DFT results

Al<sub>2</sub>PdPtZr<sub>2</sub> [P-6m2, hexagonal]
functional: GGA-PBEsol
softest optical mode frequency at q = 0 (negative if unstable): 65.86 cm⁻¹
phonon-limited basal-plane resistivity at room temperature: 72.76 micro-ohm cm
c-axis electron-phonon resistivity at room temperature: 22.06 micro-ohm cm
electron-phonon coupling parameter: 0.800
300 K electron mean free path: 3.022 nm

TaTiW3 [I4mm]
functional: GGA-PBEsol
softest optical mode frequency at q = 0 (negative if unstable): 92.39 cm⁻¹
phonon-limited basal-plane resistivity at room temperature: 9.238 micro-ohm cm
c-axis electron-phonon resistivity at room temperature: 16.36 micro-ohm cm
electron-phonon coupling parameter: 0.479
300 K electron mean free path: 7.060 nm

In<sub>2</sub>Al<sub>2</sub>N<sub>2</sub>PAs [Pmm2, orthorhombic]
functional: GGA-PBEsol
softest optical mode frequency at q = 0 (negative if unstable): 85.14 cm⁻¹

SnHgAsSb [I2<sub>1</sub>2<sub>1</sub>2<sub>1</sub>, orthorhombic]
functional: r²SCAN
softest optical mode frequency at q = 0 (negative if unstable): 13.41 cm⁻¹

vanadium diselenide [R3m, rhombohedral], at 2 GPa
functional: rVV10
softest optical mode frequency at q = 0 (negative if unstable): 122.7 cm⁻¹

MgCu2SiS4 [Pmn21], +1.5% biaxial strain in the (001) plane, other dimensions held
functional: r²SCAN
softest optical mode frequency at q = 0 (negative if unstable): 61.91 cm⁻¹
average high-frequency dielectric constant: 5.963
n<sub>∞</sub> (orientational average): 2.442

NaYOsH6 [F-43m], at 12 GPa
functional: GGA-PBEsol
softest optical mode frequency at q = 0 (negative if unstable): 196.4 cm⁻¹
average high-frequency dielectric constant: 5.729
n<sub>∞</sub> (orientational average): 2.394
birefringence n<sub>∥</sub> − n<sub>⊥</sub> relative to the optic axis: 0.000

InGeGaTe3 [I4mm], +2% biaxial strain in the (100) plane
functional: r²SCAN
softest optical mode frequency at q = 0 (negative if unstable): -83.05 cm⁻¹

Co<sub>2</sub>MnMg [P4/mmm, tetragonal], -1.5% biaxial strain in the (001) plane
functional: HSE03
remark: doubtful: it relaxed to a cell whose proportions differ from the given one's by over 8%
softest optical mode frequency at q = 0 (negative if unstable): 132.8 cm⁻¹

SnSr<sub>6</sub>S<sub>8</sub> [Fm-3m, cubic], on the lattice of Ca6SnS8
functional: GGA-PBEsol
softest optical mode frequency at q = 0 (negative if unstable): 60.01 cm⁻¹
birefringence n<sub>∥</sub> − n<sub>⊥</sub> relative to the optic axis: 0.000

zinc germanium nitride [I-42d, tetragonal]
functional: PET-MAD-S 1.6 (machine-learned potential)
softest optical mode frequency at q = 0 (negative if unstable): 176.1 cm⁻¹

ordered Ta<sub>0.5</sub>Nb<sub>0.5</sub>PtPd<sub>4</sub> [C2/m, monoclinic]
functional: r²SCAN
softest optical mode frequency at q = 0 (negative if unstable): 60.37 cm⁻¹

AuRb<sub>3</sub>C<sub>4</sub>N<sub>4</sub> [R3c, rhombohedral], on the lattice of K3AuC4N4
functional: GGA-PBEsol
softest optical mode frequency at q = 0 (negative if unstable): 30.07 cm⁻¹
average high-frequency dielectric constant: 2.849
n<sub>∞</sub> (orientational average): 1.688
birefringence n<sub>∥</sub> − n<sub>⊥</sub> relative to the optic axis: -0.015

CuNiRuNb [Pmmm, orthorhombic]
functional: GGA-PBEsol
softest optical mode frequency at q = 0 (negative if unstable): 162.8 cm⁻¹
electron-phonon coupling parameter: 0.106
300 K electron mean free path: 24.12 nm

VKOBr<sub>3</sub>Cl [P1, triclinic], +1.5% biaxial strain in the (001) plane
functional: r²SCAN
softest optical mode frequency at q = 0 (negative if unstable): 49.25 cm⁻¹

YLaCu [Cmcm]
functional: GGA-PBEsol
softest optical mode frequency at q = 0 (negative if unstable): 56.10 cm⁻¹